Simulation summary

With transition-state theory on optB88-vdW//r²SCAN+rVV10, we obtain for the reaction [C6H5N]H* + MoO2Cl2 → [C6H5N]MoO2Cl* + HCl at a full inhibitor layer of aniline (bound by aniline → C6H6N* + H*; 1.4 per nm²), less one molecule per cell, on dried amorphous SiO2, with strained, exposed Si and 1.4 free OH per nm² (1.45 nm² cell, gas at 10 Pa) (remark: not checked against measurements; one patch of a glass that a learned potential made; the slab has a lower form; with estimated vibrations) a log10 of the net rate per site in s⁻¹, ignoring competing reactions (250 °C) of -6.2, a log10 of the net rate per site in s⁻¹, ignoring competing reactions (400 °C) of -4.9 and a log10 of the net rate per site in s⁻¹, ignoring competing reactions (550 °C) of -4.0.